DFT results

DFT-PBEsol predicts that tetragonal Mg5S4Te [I-4m2, #119] has an atomic volume of 24.4 Å^3/atom.

RS-DDH gives tetragonal Sr2GeO4 [I4/mmm, #139] a computed E_g of 5.46 eV.

DFT-PBEsol predicts that WRh3Al4 [Pmmm] has a wavenumber of the lowest-lying optical phonon at the Brillouin zone centre (negative if imaginary) of 80.97 1/cm.

DFT (LDA) predicts that hexagonal Rb5NaH6 [P-62m, #189] has a computed E_g of 2.27 eV.

MACE-MPA-0 (machine-learned potential) gives hexagonal Ti3AuN2 [P6_3/mmc, #194] an atomic volume of 12.3 Å^3/atom.

HSEsol predicts that SnCSi6 [Pmm2] has a K_0 of 101 GPa.

DFT-PBEsol predicts that cubic CuAt [F-43m, #216] has an atomic volume of 29.2 Å^3/atom.

DFT-PBEsol predicts that CsLiZnTe2 [P3m1] has a harmonic average of the effective mass of holes over crystal directions of 0.389 m0, a G_VRH of 14.44 GPa, a VRH Young's modulus of 36.42 GPa, a stiffness matrix element C11 of 44.46 GPa and a stiffness matrix element C12 of 16.24 GPa.

DFT-HSE06 gives HfZr2VN4 [P-6m2] a computed E_g of 0.00 eV.

DFT-HSE06 gives V2CGe MAX phase (9 GPa) an atomic volume of 11.0 Å^3/atom.

DFT-HSE06 gives tetragonal IrRh2Pt [I-4m2, #119] an E_f of 0.01 eV/atom.

DD-RSH-CAM gives Mg3SSe2 [Immm] (+2% biaxial strain in the (001) plane) a computed E_g of 3.04 eV.